Calculated properties

We ran DFT (r2SCAN) on Cs₂IN₃ (P4/mbm, No. 127) (on the lattice of Cs2N3Br) and found that its mean distance to the nearest neighbour is 2.292 Å and its mean distance from the I site to its 18 nearest neighbours is 4.115 Å. We ran DFT-PBEsol on Ce₂CuRuSi₂ (P4̄m2, No. 115) (+1.5% biaxial strain in the (001) plane, other dimensions held) and found that its mean distance to the nearest neighbour is 2.650 Å, its shortest distance from Si to its first shell of neighbours is 2.451 Å and its longest distance from Si to its first shell of neighbours is 2.451 Å. We ran DFT (r2SCAN) on Hf₃MgN₄ (I4/mmm, No. 139) (+2.25% uniaxial strain along [001], other dimensions held) and found that its mean distance to the nearest neighbour is 2.232 Å, its shortest distance from Mg to its first shell of neighbours is 2.232 Å and its longest distance from Mg to its first shell of neighbours is 2.280 Å. We ran r²SCAN+D3(BJ) on 4Hb-tantalum disulphide (P6₃/mmc, No. 194) (+3% uniaxial strain along [1-100], other dimensions held) and found that its mean distance to the nearest neighbour is 2.471 Å, its shortest distance from S to its first shell of neighbours is 2.466 Å and its longest distance from S to its first shell of neighbours is 2.501 Å. We ran hybrid DFT (HSE06) on GaSiO3 (P-31m) (+2.25% shear strain between [1-100] and [0001]) and found that its mean distance to the nearest neighbour is 1.799 Å, its shortest distance from Si to its first shell of neighbours is 1.770 Å and its longest distance from Si to its first shell of neighbours is 1.775 Å. We ran DFT-PBEsol on NaSnCl3 (P1) (on the lattice of AgSnCl3) and found that its mean distance to the nearest neighbour is 2.634 Å and its mean distance from the Na site to its 5 nearest neighbours is 2.716 Å. We ran DFT-PBEsol on Cr₃Fe₃Ge₂ (R32, No. 155) (on the lattice of Cr3Mo3Ge2) and found that its mean distance to the nearest neighbour is 2.427 Å and its mean distance from the Fe site to its 14 nearest neighbours is 2.766 Å. When BiF₆Tl (Fm3̄m, No. 225) (+2.4% uniaxial strain along [001], other dimensions held) is calculated with hybrid DFT (HSE06), the mean distance to the nearest neighbour is 2.188 Å, the shortest distance from F to its first shell of neighbours is 2.162 Å and the longest distance from F to its first shell of neighbours is 2.300 Å. We ran DFT-PBEsol on AgF₅Hg (C2/m, No. 12) (on the lattice of CuHgF5) and found that its mean distance to the nearest neighbour is 2.031 Å and its mean distance from the Ag site to its 6 nearest neighbours is 2.021 Å. When Co₂MnPt₈ (C2/m, No. 12) (on the lattice of MnCo2Ni8) is calculated with DFT-PBEsol, the mean distance to the nearest neighbour is 2.407 Å and the mean distance from the Pt site to its 12 nearest neighbours is 2.468 Å. When AgCr₄HgSe₈ (F4̄3m, No. 216) (spins up-up-down-down) is calculated with DFT-PBEsol, the mean distance to the nearest neighbour is 2.508 Å. When Cd₃HgS₃Te (P3m1, No. 156) (on the lattice of HgMg3S3Te) is calculated with DFT-PBEsol, the mean distance to the nearest neighbour is 2.523 Å and the mean distance from the Cd site to its 4 nearest neighbours is 2.574 Å. When antimonyl bromide (P4/nmm, No. 129) (+4.5% biaxial strain in the (001) plane, other dimensions held) is calculated with HSE06+D3, the mean distance to the nearest neighbour is 2.578 Å, the shortest distance from Br to its first shell of neighbours is 3.171 Å and the longest distance from Br to its first shell of neighbours is 3.306 Å. We ran DFT-PBEsol on Fe3Pd5 (P4/mmm) (-2.4% uniaxial strain along [100], other dimensions held) and found that its mean distance to the nearest neighbour is 2.598 Å, its shortest distance from Fe to its first shell of neighbours is 2.592 Å and its longest distance from Fe to its first shell of neighbours is 2.702 Å. We ran DFT-PBEsol on CmS₂ (P2₁/m, No. 11) (+1.6% uniaxial strain along [001], other dimensions held) and found that its mean distance to the nearest neighbour is 2.791 Å, its shortest distance from Cm to its first shell of neighbours is 2.824 Å and its longest distance from Cm to its first shell of neighbours is 2.918 Å. We ran DFT-PBEsol on copper(I) chromite (P6₃/mmc, No. 194) (+1.5% biaxial strain in the (0001) plane, other dimensions held) and found that its mean distance to the nearest neighbour is 1.882 Å, its shortest distance from Cr to its first shell of neighbours is 1.996 Å and its longest distance from Cr to its first shell of neighbours is 1.996 Å. When S₃SeW₂ (Cm, No. 8) (+2.4% biaxial strain in the (100) plane, other dimensions held) is calculated with r²SCAN+D3(BJ), the mean distance to the nearest neighbour is 2.441 Å, the shortest distance from W to its first shell of neighbours is 2.415 Å and the longest distance from W to its first shell of neighbours is 2.547 Å. When Cs₃F₆Sb (R3, No. 146) (on the lattice of Rb3SbF6) is calculated with hybrid DFT (HSE06), the mean distance to the nearest neighbour is 2.353 Å and the mean distance from the Cs site to its 6 nearest neighbours is 2.911 Å. When cubic O₃SrTa (+4.5% biaxial strain in the (110) plane, other dimensions held) is calculated with DFT (r2SCAN), the mean distance to the nearest neighbour is 2.228 Å, the shortest distance from Ta to its first shell of neighbours is 2.062 Å and the longest distance from Ta to its first shell of neighbours is 2.107 Å. When PbPd₈Sn₃ (Pm, No. 6) (-3% uniaxial strain along [100], other dimensions held) is calculated with DFT (r2SCAN), the mean distance to the nearest neighbour is 2.692 Å, the shortest distance from Pd to its first shell of neighbours is 2.663 Å and the longest distance from Pd to its first shell of neighbours is 3.237 Å. When Hf₃OZn (Cmcm, No. 63) (on the lattice of Hf3NiO) is calculated with DFT (r2SCAN), the mean distance to the nearest neighbour is 2.324 Å and the mean distance from the Zn site to its 6 nearest neighbours is 2.720 Å. We ran DFT-PBEsol on CaFeGe₂Pt (I4̄m2, No. 119) (on the lattice of CaCuFeGe2) and found that its mean distance to the nearest neighbour is 2.552 Å and its mean distance from the Pt site to its 4 nearest neighbours is 2.406 Å. We ran DFT (r2SCAN) on Ir₃Ru₃V₂ (R3̄m, No. 166) (+3.6% shear strain between [0001] and [11-20]) and found that its mean distance to the nearest neighbour is 2.644 Å, its shortest distance from Ru to its first shell of neighbours is 2.644 Å and its longest distance from Ru to its first shell of neighbours is 2.723 Å. We ran DFT (r2SCAN) on SiCoGe (Pnma) (+2% uniaxial strain along [010], other dimensions held) and found that its mean distance to the nearest neighbour is 2.319 Å, its shortest distance from Co to its first shell of neighbours is 2.275 Å and its longest distance from Co to its first shell of neighbours is 2.548 Å.